Calculated properties

Compound, Symmetry, System, Functional, Remark, Result
CH2C(C)CH2 adsorbed on the Al-terminated θ-CuAl2(001) surface, -, -, RPBE//rev-vdW-DF2, the same calculation in rev-vdW-DF2 missed its lab check; the surface itself rearranges, formation energy (against CH4(g) and H2(g)) 4.97 eV
Ru (ruthenium), P6_3/mmc, "randomly distributed H interstitials, 12.0 for every 100 atomic sites of the perfect crystal", DFT-PBEsol, -, density 12.5 g/cm³; volume change from the perfect crystal with as many sites (uncertain by 0.5 points or more) 1.9 %
single O-for-Sc substitution 2.6 Å under the mixed Al–Sc termination of Al3Sc(111), -, O moves off-site on relaxation, rev-vdW-DF2, "metastable, as the impurity lies lower away from the site", height of O above the clean surface's top atoms -1.70 Å; displacement of O from the lattice site 2.02 Å; distance from O to the nearest Al 1.85 Å; distance from O to the nearest Sc 2.16 Å; Bader charge of O -1.75 e; largest displacement of a host atom 0.40 Å
the reaction SiH3SiH2* → SiH3* + SiH2* on Si-terminated NbSi2(10-12), -, -, optB88-vdW//rev-vdW-DF2, "the same calculation in rev-vdW-DF2 missed its lab check; the surface itself rearranges; the barrier may be far too high, as the path may not begin at the reactant's lowest pose", activation barrier from the adsorbed reactant 0.59 eV
rutile polymorph of TiO2, -, "(101)-oriented film under +2% biaxial strain, space group P1", DFT-PBEsol, not checked against measurements, "lowest zone-center optical phonon (24-atom cell, no LO-TO splitting) 20 cm-1; highest zone-center optical phonon (24-atom cell, no LO-TO splitting) 774 cm-1"
isolated system of one neutral hydrogen atom and one neutral zirconium atom, -, "ΔE = E_pair − ΣE_atom, lowest electronic state identified", scalar-relativistic MP2, not checked against measurements, interaction energy (0.25 Å apart) 529.3 eV; interaction energy (0.3 Å apart) 366.1 eV; interaction energy (0.35 Å apart) 265.3 eV; interaction energy (0.4 Å apart) 196.7 eV; interaction energy (0.45 Å apart) 147.5 eV; interaction energy (0.5 Å apart) 111.4 eV
silicon impurity at the CSL Σ5 (310)[001] symmetric tilt boundary in fcc aluminum, -, "Al-site substitution at the loosest site, GB area per solute 1.01 nm²", DFT-r2SCAN, this method missed its lab check, segregation energy from a substitutional site in bulk Al (negative if bound) 0.04 eV
"(10-10)-cut slab of B4 (wurtzite, P63mc) ZnO with 6 cationic layers and vacuum on both sides", -, "(2×1) surface cell of 34 Å², 2 NH3 adsorbed per side", PBEsol on r2SCAN+rVV10 geometries, not checked against measurements, "surface energy (mean of both faces, relative to the crystal and free NH3 at 0 K) 0.0 J/m2; energy relative to the bulk wurtzite (P63mc) phase and free NH3 at 0 K 2.1 meV per cation; energy change from the bare film (per NH3 taken up, negative if favorable) -1.036 eV"
CuAu-ordered GaAlAs2, P-4m2, "P on Ga's site, an ordered alloy", DFT-HSE06, -, transition level above valence band (+2/+1) 0.78 eV; transition level below conduction band (+2/+1) 1.07 eV; transition level above valence band (+1/0) 1.07 eV; transition level below conduction band (+1/0) 0.78 eV; transition level above valence band (0/-1) 1.72 eV; transition level below conduction band (0/-1) 0.13 eV
reaction Ni(iPr-dad)2* + O* → Ni(CH3CH(CH3)NCHCHNC(CH3)CH3)(iPr-dad)* + OH* on Ni(111), -, "iPr-dad: 1,4-diisopropyl-1,4-diazabutadiene", optB88-vdW//rev-vdW-DF2, this method puts whole depositions too far uphill, reaction energy (each species adsorbed separately) -1.06 eV
protonic defect bonded to O at the (100) 180° domain wall of ferroelectric orthorhombic HfO2 (space group Pca2₁), -, "tetragonal mode in phase across the wall, in-register polar layers, +1 charge state, defect position (0.25, 0.75, 0.25) in nonpolar parent cell units, O site of coordination number 3, one defect every 51 Å² of wall, non-crossing wall motion (O within its cation tetrahedron)", PBEsol on r2SCAN+rVV10 geometries, not checked against measurements; depends on the cell's width, barrier for the same area of wall without the defect 0.321 eV
"NH2/H-terminated AlN(10-10) (one NH2 on each top-layer Al, one H on each top-layer N)", -, "surface N atom (bonded to 2 H and Al, and to Mo of the adsorbate; 0.1 Å above the adsorbate-free surface's top heavy atom) beside the adsorbed product of the step N-H* + MoO2Cl2 → N-MoO2Cl* + HCl, areal coverage of 1.08 per square nanometer", r2SCAN ΔSCF on r2SCAN+rVV10 geometries, "its lab check passed, but had no case like this; the product may have lower forms", "core-level N 1s binding energy (from the vacuum level of the adsorbate-free surface, calibrated to one measured line) 402.74 eV; core-level N 1s binding-energy shift (relative to the substrate's own line) 1.88 eV; initial-state part of the N 1s shift (relative to the substrate's own line) 1.04 eV; final-state (screening) part of the N 1s shift (relative to the substrate's own line) 0.84 eV"